Simulation summary

(101) surface of α-cristobalite SiO2 with 4.9 Q³ silanols/nm², band of the O-H stretch of OH bonded to Hf and Si (one mode per cell) at the reacting site after the step O-H* + Hf(NEt2)4 → O-Hf(NEt2)3* + HNEt2, 1.6 nm² surface cell by r²SCAN+rVV10 (remark: the product may have lower forms) -> mean bond distance of the stretching bonds 0.968 Å, Cartesian interatomic force constant along the bond 46.4 eV/Å²